According to r2SCAN meta-GGA, paired Co-on-Fe and Fe-on-Co antisites in Fe₄CoAl₂ in R3̄m (charge: 0) has an energy cost of swapping two nearby atoms of -0.03 eV.
According to r2SCAN meta-GGA, paired B-on-W and W-on-B antisites in HoWB₄ in Pbam (charge: 0) has an energy cost of swapping two nearby atoms of 6.53 eV.
At the r2SCAN meta-GGA level, paired Mg-on-Mo and Mo-on-Mg antisites in Ba₂MgMoO₆ in Fm3̄m (charge: 0) shows an energy cost of swapping two nearby atoms of 3.42 eV.
According to r2SCAN meta-GGA, paired Ga-on-O and O-on-Ga antisites in alpha-gallium oxide (charge: 0) (remark: ends as another defect, in which an exchanged atom lies far from the site that it was given) has an energy cost of swapping two nearby atoms of 13.06 eV.
At the r2SCAN meta-GGA level, paired Ge-on-Sc and Sc-on-Ge antisites in Sc₅Ge₃ in P6₃/mcm (charge: 0) shows an energy cost of swapping two nearby atoms of 5.25 eV.
According to r2SCAN meta-GGA, Ca and Zn on each other's sites in petedunnite (CaZnSi2O6) in C2/c (charge: 0) has an energy cost of swapping two nearby atoms of 1.00 eV.
At the r2SCAN meta-GGA level, paired Co-on-Ga and Ga-on-Co antisites in defect chalcopyrite cobalt thiogallate (charge: 0) shows an energy cost of swapping two nearby atoms of 0.27 eV.
At the r2SCAN meta-GGA level, paired B-on-Ni and Ni-on-B antisites in La₃Ni₂B₂N₃ in I4/mmm (charge: 0) shows an energy cost of swapping two nearby atoms of 1.98 eV.
At the r2SCAN meta-GGA level, paired As-on-La and La-on-As antisites in scheelite-type lanthanum arsenate (charge: 0) (remark: ends as another defect, in which an exchanged atom lies far from the site that it was given) shows an energy cost of swapping two nearby atoms of 7.22 eV.
According to r2SCAN meta-GGA, paired V-on-Zr and Zr-on-V antisites in zirconium vanadate in Pa3̄ (charge: 0) has an energy cost of swapping two nearby atoms of 2.63 eV.
At the r2SCAN meta-GGA level, paired Re-on-Si and Si-on-Re antisites in GdRe₄Si₂ in Pnnm (charge: 0) shows an energy cost of swapping two nearby atoms of 2.98 eV.
According to r2SCAN meta-GGA, paired O-on-S and S-on-O antisites in rhodium sulfate in R3̄ (charge: 0) (remark: ends as another defect, in which an exchanged atom lies far from the site that it was given) has an energy cost of swapping two nearby atoms of 7.18 eV.